Computed values

According to hybrid DFT (HSE06), the (100) surface of Cs2NiBr5 (I4mm) (7.5 Å film) has a largest local spin magnetic moment μ_spin of 1.130 Bohr magnetons.
At the DFT (r2SCAN) level, W substituting for Zn in LiNbO3-type ZnTiO3 (R3c) (1 in 8) (remark: doubtful: two programs disagree under PBEsol) shows a largest local spin magnetic moment μ_spin of 1.302 Bohr magnetons.
At the LDA+U level, Br2 Co1 H4 O2 (C2/m) shows a largest local spin magnetic moment μ_spin of 2.572 Bohr magnetons.
At the hybrid DFT (HSE06) level, Mn3 N1 Sn1 (Pm-3m) shows a largest local spin magnetic moment μ_spin of 3.065 Bohr magnetons. When Mn3 N1 Sn1 (T1 tetragonal (c/a > 1)) is measured, the ordered moment is 3.5 μB (for Mn, Mn(III) site, approximate, preliminary data, neutron diffraction).
According to vdW-DF2, Br substituting for O (next to 2 Sc and 1 Ta) in wolframite-type ScTaO4 (P2/c) (1 in 16) (remark: doubtful: differences from other cells or methods may come from unequal k-meshes, smearings or other settings) has a largest local spin magnetic moment μ_spin of 0.434 Bohr magnetons.
At the r2SCAN+rVV10+SOC level, an ultrathin sheet of Br6 Re1 Tl2 (C2/m) (1-layer-thick film) (remark: not the ground state) shows a largest local spin magnetic moment μ_spin of 2.409 Bohr magnetons and a maximum absolute m_orb over all atomic sites of 0.016 Bohr magnetons.
According to hybrid DFT (HSE06), the (001) surface of monoclinic wolframite-type CuWO4 (P2/c) (10.0 Å film) (remark: not the ground state) has a largest local spin magnetic moment μ_spin of 0.771 Bohr magnetons.
At the r2SCAN+rVV10 level, an ultrathin sheet of CdI2-type CoBr2 (1-layer-thick film) shows a largest local spin magnetic moment μ_spin of 2.607 Bohr magnetons.
According to HISS, V_{Pd}^{0} (site 3 of 5) in Cr1 Pd14 Te1 (P4/mmm) (32-atom supercell) has a largest local spin magnetic moment μ_spin of 3.781 Bohr magnetons.
According to hybrid DFT (HSE06), the (11-20) face of Ag1 Mn1 Se2 (R3m) (t_film = 7.3 Å) (remark: not the ground state) has a largest local spin magnetic moment μ_spin of 4.181 Bohr magnetons.
At the r2SCAN+rVV10 level, the (001) face of Cs1 Se2 V1 (C2/c) (t_film = 8.0 Å) shows a largest local spin magnetic moment μ_spin of 1.944 Bohr magnetons.
At the hybrid DFT (HSE06) level, Fe substituting for Rh (next to 12 Rh) in TaRh7 (Fm-3m) (1 in 28) shows a largest local spin magnetic moment μ_spin of 3.782 Bohr magnetons.